Simulation summary

## Fe10OF19 (Amm2)
r2SCAN+U results
mass density: 4.29 g/cc
E_hull (compound itself excluded from the hull): 10 meV per atom

## orthorhombic SiSe₂ (Ibam, orthorhombic)
G0W0@r2SCAN (with r2SCAN's spin-orbit coupling added) results
theoretical spin-orbit-corrected G0W0 minimum direct gap: 3.73 eV
theoretical difference between the direct and fundamental band gaps (G0W0+SOC): 0.23 eV